First-principles data

compound; functional; remark; result
NiSi–Si(110) interface, with interfacial Au; r²SCAN with HSE06 band edges; this method failed its lab check; "electron barrier 0.59 eV; hole barrier 0.53 eV"
CaAg–β-Ga2O3(010) interface; r²SCAN with HSE06 band edges; this method failed its lab check; "electron barrier 0.20 eV; hole barrier 3.98 eV"
Fe3Al2Si3(001)/SnTe(110) interface; r²SCAN+rVV10; -; "work of separation 1.80 J/m²; shortest distance across 2.59 Å; interface dipole -0.08 eV"
VSi2 on BeTe(001); r²SCAN with HSE06 band edges; "this method failed a lab check: a barrier's change between two contacts on one III–V crystal; this method failed a lab check: a barrier's change between two nitrides or other such compounds on Si or Ge"; "electron barrier 1.65 eV; hole barrier 0.76 eV"
RhSb on GaN(0001); r2SCAN; -; interface energy 2.11 J/m²
Fdd2 Au2O3(100) on R-3m YOF(0001); r²SCAN+rVV10; -; "work of separation 0.39 J/m²; shortest distance across 2.58 Å; interface dipole 0.23 eV"
CsGeI3(11-20)/CdSnAs2(110) interface; r²SCAN+rVV10; -; "work of separation 0.26 J/m²; shortest distance across 3.16 Å; interface dipole -0.46 eV"
Sr–β-Ga2O3(001) interface; r2SCAN; -; interface energy -4.86 J/m²
TaSi2–N-terminated diamond(001) interface; r2SCAN; -; interface energy 3.62 J/m²
Au(111) in contact with NaCl(001) (rock salt type); r²SCAN+rVV10 with HSE06 band edges; -; electron barrier 3.73 eV
tetragonal HfO2(100)/SrZrN2(10-14) interface; r²SCAN+rVV10; -; "work of separation 2.03 J/m²; shortest distance across 2.15 Å; interface dipole 1.33 eV"
NiAs2–GaAs(001) interface; r²SCAN with HSE06 band edges; this method failed its lab check; "electron barrier 0.81 eV; hole barrier 0.41 eV"
Fd-3m TiW(100) [bcc (100)] on Fm-3m MgO(100); r²SCAN+rVV10 with HSE06 band edges; this method failed a lab check: a barrier's change between two metals on one substrate; "electron barrier 1.94 eV; hole barrier 4.75 eV"
ThN(110)/CuAlS2(110); r²SCAN+rVV10 with HSE06 band edges; this method failed a lab check: a barrier's change between two metals on one substrate; "electron barrier 0.78 eV; hole barrier 2.36 eV"
trigonal La2O3(0001)/RuAl2(001) interface; r²SCAN+rVV10; -; "work of separation 1.33 J/m²; shortest distance across 1.92 Å; interface dipole -1.87 eV"
Re(0001) contact to 1L GaS; r²SCAN+rVV10; -; "unrelaxed work of separation 1.097 J/m²; spacing 2.356 Å; work function of the contact 5.089 eV; change of vacuum level on adding the sheet -0.797 eV"
junction between Ge and GaAs0.0625P0.625Sb0.3125, pseudomorphic on MgS(110); HSE06+SOC; this method failed a lab check: barrier for electrons; electron barrier from the first layer into the second 0.346 eV
I4/mmm TaNi2(112) on I4/mcm Ta2Ni(211); r²SCAN+rVV10; -; "work of separation 5.25 J/m²; shortest distance across 2.32 Å; contact potential 0.00 eV"
CoGa3(001)/AcOCl(001) interface; r²SCAN+rVV10; -; "shortest distance across 2.58 Å; interface dipole 0.46 eV"
Ni(001) on Pt2Si(112) (ThH2 structure); r²SCAN+rVV10; -; spacing 1.80 Å
Pm-3m CoAl(110) on F-43m BAs(110); r²SCAN+rVV10; this method failed a lab check: work of separation; work of separation 2.50 J/m²
amorphous La1O0.91N0.39 on 4H-SiC; dielectric-dependent PBE0; a learned potential made the glass; calculated insulator gap 2.801 eV
F-43m GaSb(110) on Fm-3m MgS(100); r²SCAN+rVV10 with HSE06 band edges; -; "valence offset (film less substrate) 1.31 eV; conduction offset (film less substrate) -1.91 eV"
Ta2Si(112)/cubic C(111) interface; r²SCAN+rVV10; -; shortest distance across 1.99 Å